When rutile TiO2 with 1 In for Ti and 1 V for Ti in 16 formula units (lowest arrangement found, stress-free, space group Cm) is calculated with PBEsol (remark: not checked against measurements), the frequency of the lowest optical mode at Γ in the 48-atom cell without LO-TO splitting is 63 cm^-1 and the highest optic-mode wavenumber at the Brillouin-zone centre (cell of 48 atoms, LO–TO splitting omitted) is 831 cm^-1.
We ran PBEsol on BaTiO3 with the perovskite structure (P4mm structure, constrained to the LaNiO3 lattice in the (001) film plane) (remark: not checked against measurements) and found that its frequency of the lowest optical mode at Γ in the 20-atom cell without LO-TO splitting is 93 cm^-1 and its highest optic-mode wavenumber at the Brillouin-zone centre (cell of 20 atoms, LO–TO splitting omitted) is 825 cm^-1.
When BaZrO3 (perovskite, 8 f.u. cell, 6 Sn in place of Zr) (SQS, no configurational averaging, zero stress, space group: P4/mmm) is calculated with PBEsol (remark: not checked against measurements; its symmetry isn't settled; a negative frequency is imaginary), the frequency of the lowest optical mode at Γ in the 40-atom cell without LO-TO splitting is -17 cm^-1 and the highest optic-mode wavenumber at the Brillouin-zone centre (cell of 40 atoms, LO–TO splitting omitted) is 783 cm^-1.